{"formula": "H_i near the SiO₂/Al₀.₂₅Ga₀.₇₅N interface, both polar faces of Al₀.₂₅Ga₀.₇₅N", "case": "N-face (000-1) Al₀.₂₅Ga₀.₇₅N/SiO₂ interface 2, 2.6 Å on the Al₀.₂₅Ga₀.₇₅N side, bonded to 1 N in charge state +1, to 3 Al in charge state -1", "xc": "DFT (r2SCAN)", "remark": "one site in one model; its depth differs with its charge; the same calculation in HSE06 missed its lab check", "ε(+1/-1) − E_VBM, Al₀.₂₅Ga₀.₇₅N [eV]": 2.52}
{"formula": "interstitial H near the Al₂O₃/Al₀.₂₅Ga₀.₇₅N(0001) interface", "case": "in a-Al₂O₃, 4.6 Å from interface 2 with the N face (000-1) of Al₀.₂₅Ga₀.₇₅N, relaxed with 1 O bond(s) at charge +1 and 1 Al bond(s) at charge -1", "xc": "DFT (r2SCAN)", "remark": "one site in one model; a metastable level in HSE06; the same calculation in HSE06 missed its lab check", "ε(0/-1) − E_VBM, Al₀.₂₅Ga₀.₇₅N [eV]": 0.92}
{"formula": "vacant Al site near the interface of Si₃N₄ on both polar faces of Al₀.₂₅Ga₀.₇₅N", "case": "1.4 Å deep in Al₀.₂₅Ga₀.₇₅N from interface 2, the N-polar (000-1) face of Al₀.₂₅Ga₀.₇₅N in contact with Si₃N₄, 4-fold N coordinated", "xc": "hybrid DFT (HSE06)", "remark": "one site in one model; a metastable level; includes a wider rearrangement of the stack; a broken-symmetry spin state; this method missed its lab check", "ε(+1/0) − E_VBM, Al₀.₂₅Ga₀.₇₅N [eV]": 2.09, "distance below the Al₀.₂₅Ga₀.₇₅N CBM of the Fermi level at which charge states +1 and 0 have equal formation energy [eV]": 1.63, "trap energy ET − EV for the +1/0 transition, with respect to the a-Si₃N₄ valence band [eV]": 1.62, "energy from the +1/0 transition level up to the amorphous Si₃N₄ CBM [eV]": 2.83, "ε(0/-1) − E_VBM, Al₀.₂₅Ga₀.₇₅N [eV]": 1.87, "distance below the Al₀.₂₅Ga₀.₇₅N CBM of the Fermi level at which charge states 0 and -1 have equal formation energy [eV]": 1.85}